Simulation summary

r2SCAN+rVV10 shifted to the HSE06 gap predicts that K₂AuBi [#63] has a refractive index at long wavelengths of 2.96, an electronic permittivity of 8.74, a refractive index at 589 nm of 4.57, a birefringence at long wavelengths of 0.817, a birefringence at 589 nm of 2.432 and an onset of direct absorption at 1 per μm of 1.80 eV. r2SCAN+rVV10 shifted to the HSE06 gap gives Tl₃AlCl₆ [#36] a refractive index at long wavelengths of 1.84, an electronic permittivity of 3.38, a refractive index at 589 nm of 1.89, a birefringence at long wavelengths of 0.025, a birefringence at 589 nm of 0.029 and a Abbe number of 25. r2SCAN shifted to the HSE06 gap + SOC predicts that SrPbCl₄ [#141] has a refractive index at long wavelengths of 1.93, an electronic permittivity of 3.74, a refractive index at 589 nm of 1.99, a birefringence at long wavelengths of 0.003, a birefringence at 589 nm of 0.005 and a Abbe number of 22. r2SCAN+U shifted to the HSE06 gap predicts that Co₃Fe(PO₄)₄ [#6] has a refractive index at long wavelengths of 1.97, an electronic permittivity of 3.87, a refractive index at 589 nm of 2.10, a birefringence at long wavelengths of 0.270, a birefringence at 589 nm of 0.389 and a Abbe number of 7.1. r2SCAN+U shifted to the HSE06 gap gives NaPb2MoF8 [P2/m] a refractive index at long wavelengths of 1.72, an electronic permittivity of 2.96, a refractive index at 589 nm of 1.76, a birefringence at long wavelengths of 0.036, a birefringence at 589 nm of 0.035 and a Abbe number of 29. r2SCAN+rVV10 shifted to the HSE06 gap gives Sc₂Cl₃ [#12] a refractive index at long wavelengths of 2.63, an electronic permittivity of 6.92, a refractive index at 589 nm of 1.70, a birefringence at long wavelengths of 0.109, a birefringence at 589 nm of 0.408 and an onset of direct absorption at 1 per μm of 1.26 eV. r2SCAN+rVV10 shifted to the HSE06 gap gives PtSeBr₂ [#2] a refractive index at long wavelengths of 2.95, an electronic permittivity of 8.69, a refractive index at 589 nm of 3.67, a birefringence at long wavelengths of 0.622, a birefringence at 589 nm of 1.310 and an onset of direct absorption at 1 per μm of 1.89 eV. r2SCAN+rVV10 shifted to the HSE06 gap gives Rb3AcBi2Se6 [C2/m] a refractive index at long wavelengths of 2.64, an electronic permittivity of 6.96, a refractive index at 589 nm of 2.95, a birefringence at long wavelengths of 0.196, a birefringence at 589 nm of 0.303 and an onset of direct absorption at 1 per μm of 3.00 eV.